Calculated properties

formula & system & functional & remark & result \\
\hline
amorphous indium-gallium oxide (1:2 In:Ga) & Ga atom (bonded to 5 O; 3.41 Å from the defect) at an O vacancy holding one H (charge +1; as H on metal; the missing O was bonded to 1 In and 3 Ga; nearest metals Ga at 1.9 Å, Ga at 1.9 Å, Ga at 2.2 Å, In at 2.3 Å and Ga at 3.4 Å) & r²SCAN & such values missed their lab check; a learned potential made the glass & C_Q(⁷¹Ga) -18.9 MHz; electric-field-gradient (EFG) asymmetry η 0.84 \\
amorphous gallium-zinc oxide (1:2 Ga:Zn) & Ga atom (bonded to 4 O; to 5 O without the defect; 2.38 Å from the defect) at an O vacancy (charge 0; the missing O was bonded to 2 Ga and 1 Zn; nearest metals Zn at 1.5 Å, Ga at 1.9 Å, Ga at 2.4 Å, Ga at 2.9 Å and Zn at 3.2 Å) & LAK on r2SCAN geometries & such values missed their lab check; a learned potential made the glass; includes a lasting rearrangement of the glass & C_Q(⁷¹Ga) 30.7 MHz \\
amorphous Ga-Zn oxide (Ga:Zn = 2:1) & Ga atom (bonded to 4 O; 2.71 Å from the defect) at an O vacancy holding one H (charge +1; as H on metal; the missing O was bonded to 2 Ga and 1 Zn; nearest metals Ga at 1.8 Å, Zn at 2.1 Å, Ga at 2.7 Å, Ga at 3.6 Å and Ga at 3.6 Å) & r²SCAN & such values missed their lab check; a learned potential made the glass & C_Q(⁷¹Ga) -13.4 MHz; electric-field-gradient (EFG) asymmetry η 0.86 \\
a-In–Ga–Zn–O with cation ratio In:Ga:Zn = 1:2:1 & Ga atom (bonded to 5 O; 2.63 Å from the defect) at interstitial H (charge -1; as H on metal; nearest metals Zn at 1.6 Å, Ga at 1.8 Å, Ga at 2.6 Å, Ga at 3.2 Å and In at 3.2 Å) & LAK on r2SCAN geometries & such values missed their lab check; a learned potential made the glass; usually not the lowest form at this charge; includes a lasting rearrangement of the glass & C_Q(⁷¹Ga) -17.4 MHz \\
amorphous In-Ga-Zn oxide (In:Ga:Zn = 1:4:1) & Ga atom (with a share of the trapped electrons; neighbours O at 1.92, 1.96 and 1.98 Å; nearest metal In at 2.78 Å; 1.61 Å from the defect) at an O vacancy (charge 0; the missing O was bonded to 3 In and 1 Ga; nearest metals Ga at 1.6 Å, In at 1.8 Å, In at 2.6 Å, In at 2.7 Å and Ga at 3.2 Å) & LAK on r2SCAN geometries & such values missed their lab check; a learned potential made the glass & C_Q(⁷¹Ga) -21.6 MHz; electric-field-gradient (EFG) asymmetry η 0.35 \\
amorphous Ga-Zn oxide (Ga:Zn = 5:1) & Ga atom (bonded to 5 O at 1.88 to 2.02 Å) (the lower in coupling of 2 such), defect-free, quenched sample 8 & r²SCAN & such values missed their lab check; a learned potential made the glass & C_Q(⁷¹Ga) -17.0 MHz; electric-field-gradient (EFG) asymmetry η 0.88 \\
a-In–Ga–Zn–O with cation ratio In:Ga:Zn = 1:3:2 & Ga atom (bonded to 4 O; 3.06 Å from the defect) at interstitial H (charge -1; as H on metal; nearest metals Zn at 1.8 Å, In at 2.0 Å, Zn at 2.0 Å, Ga at 3.1 Å and Zn at 3.6 Å) & r²SCAN & such values missed their lab check; a learned potential made the glass; usually not the lowest form at this charge; includes a lasting rearrangement of the glass; the sign means little, as η is near 1 & C_Q(⁷¹Ga) 8.3 MHz; electric-field-gradient (EFG) asymmetry η 0.94 \\
amorphous indium-gallium oxide (2:1 In:Ga) & Ga atom (bonded to 5 O at 1.84 to 2.03 Å), defect-free, quenched sample 3 & HSE06 on r2SCAN geometries & such values missed their lab check; a learned potential made the glass & C_Q(⁷¹Ga) -17.1 MHz \\
a-In–Ga–Zn–O with cation ratio In:Ga:Zn = 3:2:1 & Ga atom (bonded to 4 O; 3.36 Å from the defect) at interstitial H (charge -1; as a hydroxyl; nearest metals In at 2.6 Å, In at 2.6 Å, Ga at 2.7 Å, In at 2.7 Å and Ga at 3.0 Å) & LAK on r2SCAN geometries & such values missed their lab check; a learned potential made the glass; it may ionize in a larger cell; metals trap two of the electrons, and in HSE06 such forms are almost never as stable as charge +1 & C_Q(⁷¹Ga) 22.3 MHz \\
amorphous indium-gallium oxide (1:5 In:Ga) & Ga atom (bonded to 4 O; to 5 O without the defect; 2.18 Å from the defect) at an O vacancy with two H 4.2 and 7.2 Å away (charge +2; as one H on metal and a hydroxyl; the missing O was bonded to 3 Ga; the metals nearest to the vacant site are Ga at 1.9 Å, Ga at 2.2 Å, Ga at 2.3 Å, Ga at 3.0 Å and Ga at 3.0 Å) & LAK on r2SCAN geometries & such values missed their lab check; a learned potential made the glass & C_Q(⁷¹Ga) -13.7 MHz \\
low-density amorphous structure of InGaZnO4 at 4.75 grams per cubic centimetre & Ga atom (bonded to 4 O; 3.18 Å from the defect) at interstitial H (charge +1; as a hydroxyl; nearest metals Ga at 2.4 Å, Zn at 2.6 Å, In at 2.7 Å, Ga at 3.2 Å and Zn at 3.3 Å) & r²SCAN & such values missed their lab check; a learned potential made the glass; includes a lasting rearrangement of the glass; the sign means little, as η is near 1 & C_Q(⁷¹Ga) 16.4 MHz; electric-field-gradient (EFG) asymmetry η 0.92 \\
a-In–Ga–Zn–O with cation ratio In:Ga:Zn = 2:3:1 & Ga atom (bonded to 4 O at 1.83 to 1.89 Å) (the higher in coupling of 2 such), defect-free, quenched sample 7 & r²SCAN & such values missed their lab check; a learned potential made the glass & C_Q(⁷¹Ga) 20.6 MHz; electric-field-gradient (EFG) asymmetry η 0.78 \\
a-In–Ga–Zn–O with cation ratio In:Ga:Zn = 10:1:1 & Ga atom (neighbours O at 1.92, 1.95, 1.99 and 2.00 Å; H at 1.63 Å; nearest metal In at 3.23 Å; 1.63 Å from the defect) at interstitial H (charge -1; as H on metal; nearest metals Ga at 1.6 Å, In at 2.9 Å, In at 3.1 Å, Zn at 3.2 Å and In at 3.3 Å) & LAK on r2SCAN geometries & such values missed their lab check; a learned potential made the glass; the structure isn't a minimum in HSE06; usually not the lowest form at this charge & C_Q(⁷¹Ga) -20.9 MHz; electric-field-gradient (EFG) asymmetry η 0.45 \\
amorphous gallium-zinc oxide (1:1 Ga:Zn) & Ga atom (bonded to 4 O; 2.88 Å from the defect) at an O vacancy holding one H (charge +1; as H on metal; the missing O was bonded to 1 Ga and 2 Zn; nearest metals Zn at 2.0 Å, Ga at 2.1 Å, Zn at 2.3 Å, Ga at 2.9 Å and Ga at 3.2 Å) & r²SCAN & such values missed their lab check; a learned potential made the glass & C_Q(⁷¹Ga) 22.5 MHz; electric-field-gradient (EFG) asymmetry η 0.40 \\
amorphous-phase Ga2O3 & Ga atom (bonded to 5 O at 1.87 to 1.98 Å) (the higher in coupling of 2 such), defect-free, quenched sample 6 & r²SCAN & such values missed their lab check; a learned potential made the glass & C_Q(⁷¹Ga) 19.0 MHz; electric-field-gradient (EFG) asymmetry η 0.59 \\
amorphous In-Ga oxide (In:Ga = 1:1) & Ga atom (bonded to 4 O; 3.45 Å from the defect) at interstitial H (charge -1; as a hydroxyl; nearest metals Ga at 2.6 Å, In at 2.6 Å, In at 2.6 Å, Ga at 3.1 Å and In at 3.2 Å) & r²SCAN & such values missed their lab check; a learned potential made the glass; it may ionize in a larger cell; metals trap two of the electrons, and in HSE06 such forms are almost never as stable as charge +1; includes a lasting rearrangement of the glass & C_Q(⁷¹Ga) -11.9 MHz; electric-field-gradient (EFG) asymmetry η 0.88 \\
a-In–Ga–Zn–O with cation ratio In:Ga:Zn = 1:3:6 & Ga atom (bonded to 4 O; 3.24 Å from the defect) at an O vacancy holding one H (charge -1; as H on metal; the missing O was bonded to 1 Ga and 3 Zn; nearest metals Zn at 1.7 Å, Ga at 1.8 Å, Zn at 2.1 Å, Zn at 2.1 Å and Ga at 3.4 Å) & r²SCAN & such values missed their lab check; a learned potential made the glass; it may ionize in a larger cell; metals trap two of the electrons, and in HSE06 such forms are almost never as stable as charge +1 & C_Q(⁷¹Ga) 15.3 MHz; electric-field-gradient (EFG) asymmetry η 0.57 \\